Calculated properties

| Formula | Symmetry | Functional | Remark | ΔH$_{f}$ [eV/atom] | experiment |
|---|---|---|---|---|---|
| DyNi4C | P6/mmm | PBE | - | -0.27 | - |
| NbVO$_{4}$ | P-6m2, no. 187 | PBE+D3(BJ) | - | -2.08 | - |
| CdSn$_{3}$S$_{4}$ | R-3m, no. 166 | PET-MAD-S 1.6 (machine-learned potential) | - | -0.50 | - |
| ZrMoSeSTe2 | P3m1 | rev-vdW-DF2 | - | -0.72 | - |
| Pd$_{2}$InGe | Pmn2$_{1}$, no. 31 | PET-OMAD-S (machine-learned potential) | - | -0.51 | - |
| Li$_{4}$ZrO$_{4}$ (lithium orthozirconate) | Cmcm, no. 63 | PBEsol | - | -2.47 | Li4ZrO4 (phase not stated): formation enthalpy = -567 kcal/mol (single crystal, 298 K) |
| tetragonal strontium zirconate | I4/mcm, no. 140 | PBE | - | -3.28 | SrZrO3 (Pnma): formation enthalpy = -1767.3 kJ/mol (298 K) |
| TiSiO$_{4}$ (titanium orthosilicate) | P-3m1, no. 164 | PBEsol | - | -2.90 | - |
| MnHg2Ga2 | Fmmm | MACE-MPA-0 (machine-learned potential) | not the ground state | 0.05 | - |
| HfZrS$_{3}$O | Amm2, no. 38 | LDA | doubtful: it includes the strain energy of another functional's geometry | -2.09 | - |
| HfZrTi$_{2}$Se$_{8}$ | Pmm2, no. 25 | PBE | doubtful: it includes the strain energy of another functional's geometry | -1.03 | - |
| TiCd | P4/nmm, no. 129 | r²SCAN | - | -0.08 | - |
| MgPbSSe | P3m1, no. 156 | TPSS | doubtful: it includes the strain energy of another functional's geometry | -0.84 | - |
| Li$_{2}$ZnAl | Fm-3m, no. 225 | PBE | - | -0.12 | - |
| PtSnWSe$_{6}$ | P3m1, no. 156 | rev-vdW-DF2 | - | -0.26 | - |
| ordered Cd$_{0.5}$Zn$_{0.5}$Te | R3m, no. 160 | PBE | - | -0.44 | - |
| PtAgGa4 | P4/mmm | PBE | - | -0.11 | - |
| C40 vanadium disilicide | P6$_{2}$22, no. 180 | optB86b-vdW | doubtful: it includes the strain energy of another functional's geometry | -0.46 | formation enthalpy = -30 kcal/mol (298 K) |
| Mo$_{3}$WS$_{5}$Se$_{3}$ | P3m1, no. 156 | PBE+D3(BJ) | - | -0.87 | - |
| NaMgPO3 | Cmcm | MACE-MPA-0 (machine-learned potential) | - | -1.85 | - |
| EuSnGe$_{2}$P$_{3}$ | Pmc2$_{1}$, no. 26 | PBE+U | - | -0.31 | - |
| YRu3Si2 | P6/mmm | SevenNet-l3i5 (machine-learned potential) | - | -0.67 | - |
| BaSrCl4 | P4/mmm | TPSS | - | -2.59 | - |
| C15 ZrZn$_{2}$ | Fd-3m, no. 227 | LDA | - | -0.36 | formation enthalpy = -148 kJ/mol (298 K) |
| GaAl$_{3}$P$_{2}$Sb$_{2}$ | P-4m2, no. 115 | PBE | - | -0.33 | - |
| In$_{4}$O$_{4}$SeTe | C2/m, no. 12 | PBE | - | -1.05 | - |
| InAgZr$_{2}$O$_{6}$ | I-42m, no. 121 | r²SCAN | - | -2.55 | - |
| ordered Hf$_{0.5}$Zr$_{0.5}$O$_{2}$ | Pmmn, no. 59 | SCAN | doubtful: it includes the strain energy of another functional's geometry | -3.85 | - |
| ScTa2V | Pmm2 | PBE | - | 0.25 | - |
| Ti4InAlO2 | P-6m2 | LDA | doubtful: it includes the strain energy of another functional's geometry | -1.61 | - |
| WMoC | P3m1, no. 156 | PET-OMat-S (machine-learned potential) | - | -0.07 | - |
| MgHgSeTe | Pmm2, no. 25 | LDA | - | -0.58 | - |